Computed values

When nitrogen substituting for oxygen near the interface of amorphous SiO2 on amorphous InGaZnO4 (distance to interface 1 = 3.0 Å, in a-InGaZnO4, nearest neighbors 1 × Ga, 1 × In, 2 × Zn) is calculated with DFT-HSE06 (remark: one site in one model; a metastable level; the glass itself may hold the carrier; not converged with the cell's size; this method missed its lab check), the ε(0/-1) − E_VBM, a-InGaZnO4 is 1.75 eV, the CTL (0/-1) depth below the a-InGaZnO4 CBM is 0.87 eV, the ε(0/-1) − E_VBM, a-SiO2 is 2.12 eV and the CTL (0/-1) depth below the a-SiO2 CBM is 5.35 eV.